We ran r2SCAN on LaPdAl4Ge2 (R-3m, rhombohedral) and found that its density is 5.068 g cm⁻³, its mean nearest-neighbor separation is 2.615 Å, its lattice constant a is 4.192 Å, its c is 32.20 Å and its average Pd-site bond length (8 nearest neighbors) is 2.536 Å.